According to DFT-PBEsol, Cr$_{4}$Fe [C2/m] has a v$_{L}$ (polycrystal) of 7.383 km/s, a transverse sound velocity v$_{t}$ of the polycrystalline aggregate of 3.981 km/s and a Debye temperature from elastic constants of 594.6 K.

At the DFT-PBEsol level, Hf$_{3}$C$_{2}$O(100) surface [C2/m] (4.9 Å film) shows a DOS within ~0.2 eV of E$_{F}$ of 0.434 states/eV per atom.

According to DFT-PBEsol, Y$_{4}$Cu$_{4}$O$_{4}$SeS$_{3}$ [I4mm] has a cell volume per atom of 14.9 Å3/atom.

At the DFT-PBEsol level, Mg$_{2}$Ni$_{4}$C(001) surface [I4$_{1}$/amd] (5.6 Å film) shows an E$_{vac}$ − E$_{F}$ of 4.17 eV.